Zr<sub>2</sub>TiZn (P4/mmm, no. 123) by WC → N(E) within ~0.2 eV of E<sub>F</sub> 1.027 states/eV per atom, mean Fermi velocity ⟨v<sub>F</sub>⟩ 2.732 10⁵ m/s
ordered Ta<sub>0.25</sub>Nb<sub>0.75</sub>Mo (Pmmm, no. 47), uniaxial strain ∥ [010]: +1.6% by DFT-r2SCAN → N(E) within ~0.2 eV of E<sub>F</sub> 0.603 states/eV per atom, energy difference ΔE with respect to the unstrained lattice 2.532 meV per atom, σ (uniaxial, tension positive) 2.828 GPa